Calculated properties

GGA-PBEsol run on monoclinic sodium hexafluoroscandate(001) surface, 12.2 Å film finished: ionization potential = 7.5 eV
r²SCAN run on Ba2ZrSnO6 in #225, substitutional bismuth impurity at the tin site, 1 in 4 finished: lattice constant a = 8.398 Å, average bond length at the dopant site (6 nearest neighbors) = 2.170 Å, ΔV/V (per-atom volumes) = 2.407 %
GGA-PBEsol run on ordered Ga0.75Al0.25As in #42 finished: electron effective mass = 0.05 m_e
GGA-PBEsol run on La2NiSn4(010) surface in #38, 6.8 Å film finished: density of states N(E) averaged over approximately EF ± 0.2 eV = 0.852 states/eV per atom
PBEsol+DMFT run on CaFeNiAs2(100) surface in #119, 4.0 Å film (remark: not the ground state) finished: max. long-lived d moment (PM state) = 2.284 μB, maximum short-time (τ = 0) d-shell moment = 2.549 μB
HISS run on TiF (titanium(I) fluoride), substitutional bromine impurity at the fluorine site in a sheet, 1 in 18 finished: work function φ = 3.8 eV
r2SCAN+rVV10 run on Co4Pt3(101) surface in #139, 7.9 Å film finished: density of states N(E) averaged over approximately EF ± 0.2 eV = 0.945 states/eV per atom, spin polarization near the Fermi level = -55.22 %, maximum atom-resolved spin moment = 2.188 μB
r²SCAN run on K2HgSnSe4(001) surface in #121, 10.4 Å film finished: conduction band minimum below the vacuum level = 5.5 eV
WC run on delafossite LaCuO2 in R-3m finished: computed max. energy gap near EF = 2.490 eV, computed gap between the highest occupied and lowest unoccupied levels = 2.490 eV
r²SCAN run on Li2LaAlO4 in #121, substitutional cadmium impurity at the lithium site, 1 in 8 finished: lattice constant a = 5.234 Å, c-axis lattice parameter = 6.860 Å, average bond length at the dopant site (4 nearest neighbors) = 2.314 Å, ΔV/V (per-atom volumes) = 4.524 %
r²SCAN run on Ba2PtAl2 in R-3m, (11-20) surface, 4.3 Å film finished: density of states N(E) averaged over approximately EF ± 0.2 eV = 1.040 states/eV per atom
GGA-PBEsol run on Mg2HgS3(010) surface in #43, 18.2 Å film finished: conduction band minimum below the vacuum level = 4.4 eV